{"formula": "FeMnBr₄", "sg": "C2/m", "xc": "r2SCAN+U+rVV10", "theoretical band gap [eV]": 2.4}
{"formula": "Ba2LaWO6", "sg": "C2/m", "xc": "r2SCAN+U", "average Bader volume per Ba atom [Å3]": 23.7, "average Bader volume per La atom [Å3]": 17.7, "average Bader volume per W atom [Å3]": 9.6, "average Bader volume per O atom [Å3]": 14.3}
{"formula": "Ir₅Mg₂B₂As", "sg": "P4/mbm", "xc": "r²SCAN", "reflectance (λ = 450 nm) [%]": 50, "reflectance (λ = 550 nm) [%]": 47, "reflectance (λ = 633 nm) [%]": 47, "reflectance (λ = 650 nm) [%]": 47}
{"formula": "YbPdSn", "sg": "P-62m", "xc": "r²SCAN", "PDOS(EF) of ytterbium 5d orbitals per eV per atom of Yb": 0.52, "PDOS(EF) of ytterbium 4f orbitals per eV per atom of Yb": 1.74, "PDOS(EF) of palladium 4d orbitals per eV per atom of Pd": 0.18, "PDOS(EF) of tin 5s orbitals per eV per atom of Sn": 0.026, "PDOS(EF) of tin 5p orbitals per eV per atom of Sn": 0.62}
{"formula": "PdY₃", "sg": "Pnma", "xc": "r²SCAN", "μ0M [T]": 0.075, "P(EF) [%]": 7}
{"formula": "C₂₀H₂₄N₂O₆", "sg": "P1̄", "xc": "r2SCAN+rVV10 shifted to the HSE06 gap", "RI (long-wavelength limit)": 1.87, "high-frequency relative permittivity": 3.50, "index of refraction at 589 nm": 2.05, "long-wavelength birefringence": 0.728, "optical birefringence at 589 nm": 1.098, "direct-transition absorption onset at α = 1 × 10⁴ cm⁻¹ [eV]": 2.95}
{"formula": "SrMgRhSn2", "sg": "P4/nmm", "xc": "r²SCAN", "optical absorption per unit volume of a small spherical particle in water between 400 and 700 nm [μm²/μm³]": 23, "optical absorption per unit volume of a small spherical particle in water between 700 and 1350 nm [μm²/μm³]": 8.3}
{"formula": "Pb2US4", "sg": "Pbam", "xc": "r2SCAN+rVV10", "minimum U–S interatomic distance [Å]": 2.67, "minimum Pb–S interatomic distance [Å]": 2.87}